DFT results

| compound | space group | case | functional | strong-absorption edge at α = 10 × 10⁴ cm⁻¹ [eV] | reflectance R at λ = 589 nm [%] | real part of the complex refractive index at 589 nm | extinction coefficient κ (λ = 589 nm) | real part of the complex refractive index at 193 nm | extinction coefficient κ (λ = 193 nm) |
|---|---|---|---|---|---|---|---|---|---|
| ordered CuTe<sub>0.25</sub>Se<sub>0.25</sub>S<sub>1.5</sub> | P1, #1 | - | r²SCAN | 1.359 | 39.99 | 3.793 | 1.520 | 2.078 | 1.737 |
| InWN<sub>3</sub> | Pmc2<sub>1</sub>, #26 | +3% biaxial strain in the (001) plane, other dimensions held | r2SCANh | 2.392 | 35.71 | 3.954 | 0.241 | 2.109 | 1.922 |
| Ag<sub>2</sub>GaBiGeO<sub>6</sub> | C2, #5 | - | mBEEF | 3.080 | 16.17 | 2.345 | 0.000 | 1.825 | 1.364 |
| ordered CdS<sub>0.8</sub>Se<sub>0.2</sub> | I4/m, #87 | +2% uniaxial strain along [001], other dimensions held | TM | 2.541 | 30.42 | 3.450 | 0.173 | 1.486 | 1.829 |
| Li2AlGaSe4 | I-4 | - | r2SCAN0 | 4.962 | 13.95 | 2.192 | 0.000 | 2.982 | 1.085 |
| K<sub>2</sub>GeBr<sub>6</sub> | I4/m, #87 | - | PBEsol | 1.929 | 16.27 | 2.151 | 0.590 | 2.131 | 1.217 |
| H<sub>2</sub>Ca<sub>2</sub>O<sub>3</sub> | P-3m1, #164 | -1.6% uniaxial strain along [11-20] | HSE06 | 6.698 | 6.294 | 1.670 | 0.000 | 2.025 | 0.077 |
| HSbSe<sub>2</sub> | C2/m, #12 | - | ωB97X | 6.076 | 16.95 | 2.400 | 0.000 | 3.548 | 0.239 |